DFT results

1. ZrTiS4 [P-3m1, #164]: r2SCAN+rVV10 (remark: doubtful: it includes the strain energy of another functional's geometry) formation energy per atom -1.7 eV per atom
2. BaSrCl4 [P4/mmm, #123], superlattice with a 1 + 1 repeat: DFT-PBE formation energy per atom -2.6 eV per atom
3. AlInGa2N2As2 [Pm], 1 + 1 superlattice: MACE-MPA-0 (machine-learned potential) formation energy per atom -0.3 eV per atom
4. MnP-type PdGe [Pnma]: DFT-PBE (remark: doubtful: it includes the strain energy of another functional's geometry) formation energy per atom -0.4 eV per atom
5. Li2Mg2BiAs [Pmm2, #25], superlattice with a 3 + 3 repeat: DFT-PBEsol formation energy per atom -0.5 eV per atom
6. CdAs2 [I4122, #98]: DFT-r2SCAN formation energy per atom -0.2 eV per atom [measured: formation enthalpy = -17.5 kJ/mol (tetragonal, 298 K)]
7. Li2Cu2TiS4 [I-42m], 1 + 1 superlattice: PBE+rVV10L formation energy per atom -1.0 eV per atom
8. Zr2SiGeO8 [I-4, #82]: DFT-PBEsol formation energy per atom -2.9 eV per atom